Computed values

| Compound | Case | Method | Remark | Result |
|---|---|---|---|---|
| NbCl₄F + HF → NbCl₃F₂ + HCl (gas-phase protonolysis) | - | transition-state theory with Eckart tunneling on PW6B95-D3(BJ)//ωB97X-D3(BJ) | the same calculation in ωB97M-V missed its lab check on rates | log10(k_∞/cm³ molecule⁻¹ s⁻¹) at 100 °C -14.1; log10(k_∞/cm³ molecule⁻¹ s⁻¹) at 200 °C -13.8; log10(k_∞/cm³ molecule⁻¹ s⁻¹) at 300 °C -13.6; log10(k_∞/cm³ molecule⁻¹ s⁻¹) at 400 °C -13.4 |
| SnCl₃ + GeH₃Cl abstraction channel of the gas-phase SnCl₄ + GeH₃ reaction | - | transition-state theory with Eckart tunneling on PBE0-D3(BJ)//ωB97X-D3(BJ) | - | log10(k_∞/cm³ molecule⁻¹ s⁻¹) at 100 °C -11.4; log10(k_∞/cm³ molecule⁻¹ s⁻¹) at 200 °C -11.6; log10(k_∞/cm³ molecule⁻¹ s⁻¹) at 300 °C -11.6; log10(k_∞/cm³ molecule⁻¹ s⁻¹) at 400 °C -11.7 |
| gas-phase abstraction reaction of Cl atoms with IrH(PF₃)₄ to give Ir(PF₃)₄ and HCl | - | transition-state theory with Eckart tunneling on ωB97M-V//ωB97X-D3(BJ) | not checked against measurements; in ωB97M-V at 300 °C it's limited by collisions, so only an upper bound; overstated, as the saddle lies below the reactants; strong spin-orbit coupling is left out | log10(k_∞/cm³ molecule⁻¹ s⁻¹) at 100 °C -9.4; log10(k_∞/cm³ molecule⁻¹ s⁻¹) at 200 °C -9.4; log10(k_∞/cm³ molecule⁻¹ s⁻¹) at 300 °C -9.5; log10(k_∞/cm³ molecule⁻¹ s⁻¹) at 400 °C -9.7 |
| MoOCl₃F + HF → MoOCl₂F₂ + HCl (gas-phase protonolysis) | - | transition-state theory with Eckart tunneling on r2SCAN-D4//ωB97X-D3(BJ) | the same calculation in ωB97M-V missed its lab check on rates | log10(k_∞/cm³ molecule⁻¹ s⁻¹) at 100 °C -15.5; log10(k_∞/cm³ molecule⁻¹ s⁻¹) at 200 °C -15.0; log10(k_∞/cm³ molecule⁻¹ s⁻¹) at 300 °C -14.7; log10(k_∞/cm³ molecule⁻¹ s⁻¹) at 400 °C -14.5 |
| vapor-phase conversion of RuHF₄ and BH₃ into RuH₂F₃ and BH₂F by exchange of ligands | - | transition-state theory with Eckart tunneling on ωB97M-V//ωB97X-D3(BJ) (ωB97X-V for some structures) | not checked against measurements; in ωB97M-V at 300 °C it's limited by collisions, so only an upper bound; a lower saddle may exist; needs a change of spin, so may be far slower; overstated, as the saddle lies below the reactants; a path in another spin may be far faster | log10 of the high-pressure-limit rate constant (cm³ molecule⁻¹ s⁻¹) at 100 °C on the quartet surface -9.2; log10 of the high-pressure-limit rate constant (cm³ molecule⁻¹ s⁻¹) at 200 °C on the quartet surface -9.2; log10 of the high-pressure-limit rate constant (cm³ molecule⁻¹ s⁻¹) at 300 °C on the quartet surface -9.3; log10 of the high-pressure-limit rate constant (cm³ molecule⁻¹ s⁻¹) at 400 °C on the quartet surface -9.5 |
| vapor-phase conversion of WBr₅ and SiCl₄ into WBr₄Cl and SiBrCl₃ by exchange of ligands | - | transition-state theory with Eckart tunneling on PW6B95-D3(BJ)//ωB97X-D3(BJ) | not checked against measurements; strong spin-orbit coupling is left out | log10(k_∞/cm³ molecule⁻¹ s⁻¹) at 100 °C -26.9; log10(k_∞/cm³ molecule⁻¹ s⁻¹) at 200 °C -24.5; log10(k_∞/cm³ molecule⁻¹ s⁻¹) at 300 °C -23.0; log10(k_∞/cm³ molecule⁻¹ s⁻¹) at 400 °C -21.9 |
| W(CH₂)(CH₃)₅ + NH₃ abstraction channel of the gas-phase W(CH₃)₆ + NH₂ reaction | - | transition-state theory with Eckart tunneling on PW6B95-D3(BJ)//ωB97X-D3(BJ) | not checked against measurements | log10(k_∞/cm³ molecule⁻¹ s⁻¹) at 100 °C -14.2; log10(k_∞/cm³ molecule⁻¹ s⁻¹) at 200 °C -14.0; log10(k_∞/cm³ molecule⁻¹ s⁻¹) at 300 °C -13.8; log10(k_∞/cm³ molecule⁻¹ s⁻¹) at 400 °C -13.7 |
| the gas-phase silylation Sc(acac)3 + SiH4 → Sc(SiH3)(acac)2 + Hacac | Hacac: acetylacetone (enol), acac: acetylacetonate | transition-state theory with Eckart tunneling on r2SCAN-D4//ωB97X-D3(BJ) | not checked against measurements | log10(k_∞/cm³ molecule⁻¹ s⁻¹) at 100 °C -42.8; log10(k_∞/cm³ molecule⁻¹ s⁻¹) at 200 °C -36.6; log10(k_∞/cm³ molecule⁻¹ s⁻¹) at 300 °C -32.6; log10(k_∞/cm³ molecule⁻¹ s⁻¹) at 400 °C -29.7 |
| the gas-phase protolysis SiHCl2N(CH3)2 + HCl → SiCl3N(CH3)2 + H2 | - | transition-state theory with Eckart tunneling on ωB97M-V//ωB97X-D3(BJ) | this method missed its lab check on rates | log10(k_∞/cm³ molecule⁻¹ s⁻¹) at 100 °C -35.3; log10(k_∞/cm³ molecule⁻¹ s⁻¹) at 200 °C -30.7; log10(k_∞/cm³ molecule⁻¹ s⁻¹) at 300 °C -27.7; log10(k_∞/cm³ molecule⁻¹ s⁻¹) at 400 °C -25.5 |
| the gas-phase ligand exchange AlF3 + SiH(CH3)3 → AlHF2 + SiF(CH3)3 | - | transition-state theory with Eckart tunneling on PW6B95-D3(BJ)//ωB97X-D3(BJ) | not checked against measurements | log10(k_∞/cm³ molecule⁻¹ s⁻¹) at 100 °C -15.2; log10(k_∞/cm³ molecule⁻¹ s⁻¹) at 200 °C -15.0; log10(k_∞/cm³ molecule⁻¹ s⁻¹) at 300 °C -14.8; log10(k_∞/cm³ molecule⁻¹ s⁻¹) at 400 °C -14.7 |
| protolytic ligand substitution of ZrF₄(g) with CH₃CH(CH₃)OH(g) that produces Zr(CH₃CH(CH₃)O)F₃(g) and releases HF(g) | - | transition-state theory with Eckart tunneling on CCSD(T)//ωB97X-D3(BJ) | the same calculation in ωB97M-V missed its lab check on rates; overstated, as the saddle lies below the reactants; its basis overbinds saddles with such heavy atoms, so the barrier is probably too low | log10(k_∞/cm³ molecule⁻¹ s⁻¹) at 100 °C -13.2; log10(k_∞/cm³ molecule⁻¹ s⁻¹) at 200 °C -13.6; log10(k_∞/cm³ molecule⁻¹ s⁻¹) at 300 °C -13.8; log10(k_∞/cm³ molecule⁻¹ s⁻¹) at 400 °C -14.0 |
| vapor-phase conversion of AlH(C₂H₅)₂ and SiH₄ into AlH₂(C₂H₅) and SiH₃CH₂CH₃ by exchange of ligands | - | transition-state theory with Eckart tunneling on PW6B95-D3(BJ)//ωB97X-D3(BJ) | not checked against measurements | log10(k_∞/cm³ molecule⁻¹ s⁻¹) at 100 °C -25.5; log10(k_∞/cm³ molecule⁻¹ s⁻¹) at 200 °C -23.1; log10(k_∞/cm³ molecule⁻¹ s⁻¹) at 300 °C -21.5; log10(k_∞/cm³ molecule⁻¹ s⁻¹) at 400 °C -20.3 |
| abstraction reaction Cu(iPr-amd) + O -> Cu(CH₃CH(CH₃)NC(CH₃)NC(CH₃)CH₃) + OH (gas phase) | iPr-amd: N,N'-diisopropylacetamidinate | transition-state theory with Eckart tunneling on r2SCAN-D4//ωB97X-D3(BJ) | not checked against measurements; in ωB97M-V at 300 °C it's limited by collisions, so only an upper bound; overstated, as the saddle lies below the reactants; the pair may be trapped as a complex | log10(k_∞/cm³ molecule⁻¹ s⁻¹) at 100 °C -9.2; log10(k_∞/cm³ molecule⁻¹ s⁻¹) at 200 °C -9.2; log10(k_∞/cm³ molecule⁻¹ s⁻¹) at 300 °C -9.1; log10(k_∞/cm³ molecule⁻¹ s⁻¹) at 400 °C -9.1 |
| Mo(CH₃O)F₅ + CH₃OH → Mo(CH₃O)₂F₄ + HF (gas-phase protonolysis) | - | transition-state theory with Eckart tunneling on r2SCAN-D4//ωB97X-D3(BJ) | the same calculation in ωB97M-V missed its lab check on rates | log10(k_∞/cm³ molecule⁻¹ s⁻¹) at 100 °C -20.0; log10(k_∞/cm³ molecule⁻¹ s⁻¹) at 200 °C -19.0; log10(k_∞/cm³ molecule⁻¹ s⁻¹) at 300 °C -18.4; log10(k_∞/cm³ molecule⁻¹ s⁻¹) at 400 °C -17.9 |
| gas-phase abstraction Ti(N(CH3)2)2Cl2 + OH → Ti(CH3NCH2)(N(CH3)2)Cl2 + H2O | - | transition-state theory with Eckart tunneling on ωB97M-V//ωB97X-D3(BJ) | not checked against measurements; in ωB97M-V at 300 °C it's limited by collisions, so only an upper bound; overstated, as the saddle lies below the reactants | log10(k_∞/cm³ molecule⁻¹ s⁻¹) at 100 °C -9.3; log10(k_∞/cm³ molecule⁻¹ s⁻¹) at 200 °C -9.2; log10(k_∞/cm³ molecule⁻¹ s⁻¹) at 300 °C -9.2; log10(k_∞/cm³ molecule⁻¹ s⁻¹) at 400 °C -9.1 |
| SnCl + GeH₃Cl abstraction channel of the gas-phase SnCl₂ + GeH₃ reaction | - | transition-state theory with Eckart tunneling on CCSD(T)//ωB97X-D3(BJ) | this method's rates of abstraction were about tenfold off measurements; overstated, as the saddle lies below the reactants; its basis overbinds saddles with such heavy atoms, so the barrier is probably too low | log10(k_∞/cm³ molecule⁻¹ s⁻¹) at 100 °C -13.4; log10(k_∞/cm³ molecule⁻¹ s⁻¹) at 200 °C -13.5; log10(k_∞/cm³ molecule⁻¹ s⁻¹) at 300 °C -13.4; log10(k_∞/cm³ molecule⁻¹ s⁻¹) at 400 °C -13.4 |
| gas-phase protolysis Cu(hfac)(vtms) + HI → Cu(vtms)I + Hhfac | Hhfac: hexafluoroacetylacetone (enol), hfac: hexafluoroacetylacetonate, vtms: vinyltrimethylsilane, SiC5H12 | transition-state theory with Eckart tunneling on r2SCAN-D4//ωB97X-D3(BJ) | the same calculation in ωB97M-V missed its lab check on rates | log10(k_∞/cm³ molecule⁻¹ s⁻¹) at 100 °C -15.2; log10(k_∞/cm³ molecule⁻¹ s⁻¹) at 200 °C -15.0; log10(k_∞/cm³ molecule⁻¹ s⁻¹) at 300 °C -14.8; log10(k_∞/cm³ molecule⁻¹ s⁻¹) at 400 °C -14.6 |
| gas-phase ligand exchange Hf(N(CH3)2)3Cp + BH3 → HfH(N(CH3)2)2Cp + BH2N(CH3)2 | - | transition-state theory with Eckart tunneling on PBE0-D3(BJ)//ωB97X-D3(BJ) | not checked against measurements; in ωB97M-V at 300 °C it's limited by collisions, so only an upper bound; overstated, as the saddle lies below the reactants | log10(k_∞/cm³ molecule⁻¹ s⁻¹) at 100 °C -9.2; log10(k_∞/cm³ molecule⁻¹ s⁻¹) at 200 °C -9.2; log10(k_∞/cm³ molecule⁻¹ s⁻¹) at 300 °C -9.1; log10(k_∞/cm³ molecule⁻¹ s⁻¹) at 400 °C -9.1 |
| gas-phase reaction Ru(dmbd)(CO)2 + Si(CH3)(OSiH3)3 → Ru(Si(OSiH3)3)(dmbd)(CH3)(CO)2 | second reactant: a molecular model of a methyl; surface modeled: a low-k organosilicate; dmbd: 2,3-dimethylbutadiene | transition-state theory with Eckart tunneling on ωB97M-V//ωB97X-D3(BJ) | not checked against measurements; the pair has a much lower bound form, so the molecule may stay on the site instead; part of the path wasn't followed, so the barrier may be higher | log10(k_∞/cm³ molecule⁻¹ s⁻¹) at 100 °C -22.4; log10(k_∞/cm³ molecule⁻¹ s⁻¹) at 200 °C -21.4; log10(k_∞/cm³ molecule⁻¹ s⁻¹) at 300 °C -20.8; log10(k_∞/cm³ molecule⁻¹ s⁻¹) at 400 °C -20.2 |
| the gas-phase protolysis MoO2F2 + HN(CH3)2 → MoO2(N(CH3)2)F + HF | - | transition-state theory with Eckart tunneling on r2SCAN-D4//ωB97X-D3(BJ) | the same calculation in ωB97M-V missed its lab check on rates | log10(k_∞/cm³ molecule⁻¹ s⁻¹) at 100 °C -17.3; log10(k_∞/cm³ molecule⁻¹ s⁻¹) at 200 °C -16.7; log10(k_∞/cm³ molecule⁻¹ s⁻¹) at 300 °C -16.3; log10(k_∞/cm³ molecule⁻¹ s⁻¹) at 400 °C -16.0 |
| gas-phase ligand exchange MoH2(EtCp)2 + AlH3 → MoH3(EtCp) + AlH2(EtCp) | - | transition-state theory with Eckart tunneling on PW6B95-D3(BJ)//ωB97X-D3(BJ) | not checked against measurements; in ωB97M-V at 300 °C it's limited by the products' separation, so only an upper bound; needs a change of spin, so may be far slower | log10(k_∞/cm³ molecule⁻¹ s⁻¹) at 100 °C on the triplet surface -38.8; log10(k_∞/cm³ molecule⁻¹ s⁻¹) at 200 °C on the triplet surface -31.5; log10(k_∞/cm³ molecule⁻¹ s⁻¹) at 300 °C on the triplet surface -26.7; log10(k_∞/cm³ molecule⁻¹ s⁻¹) at 400 °C on the triplet surface -23.4 |
| vapor-phase conversion of In(CH₃)₃ and TiCl₄ into In(CH₃)₂Cl and Ti(CH₃)Cl₃ by exchange of ligands | - | transition-state theory with Eckart tunneling on ωB97M-V//ωB97X-D3(BJ) | not checked against measurements; part of the path wasn't followed, so the barrier may be higher; overstated, as the saddle lies below the reactants | log10(k_∞/cm³ molecule⁻¹ s⁻¹) at 100 °C -16.2; log10(k_∞/cm³ molecule⁻¹ s⁻¹) at 200 °C -16.0; log10(k_∞/cm³ molecule⁻¹ s⁻¹) at 300 °C -15.9; log10(k_∞/cm³ molecule⁻¹ s⁻¹) at 400 °C -15.7 |
| IrF₆ + CH₃CH₂OH → Ir(CH₃CH₂O)F₅ + HF (gas-phase protonolysis) | - | transition-state theory with Eckart tunneling on PW6B95-D3(BJ)//ωB97X-D3(BJ) | the same calculation in ωB97M-V missed its lab check on rates; strong spin-orbit coupling is left out | log10(k_∞/cm³ molecule⁻¹ s⁻¹) at 100 °C -24.2; log10(k_∞/cm³ molecule⁻¹ s⁻¹) at 200 °C -21.7; log10(k_∞/cm³ molecule⁻¹ s⁻¹) at 300 °C -20.1; log10(k_∞/cm³ molecule⁻¹ s⁻¹) at 400 °C -18.9 |
| vapor-phase conversion of InCl₃ and SiF₄ into InCl₂F and SiClF₃ by exchange of ligands | - | transition-state theory with Eckart tunneling on ωB97M-V//ωB97X-D3(BJ) | not checked against measurements; part of the path wasn't followed, so the barrier may be higher | log10(k_∞/cm³ molecule⁻¹ s⁻¹) at 100 °C -23.5; log10(k_∞/cm³ molecule⁻¹ s⁻¹) at 200 °C -20.8; log10(k_∞/cm³ molecule⁻¹ s⁻¹) at 300 °C -19.5; log10(k_∞/cm³ molecule⁻¹ s⁻¹) at 400 °C -18.6 |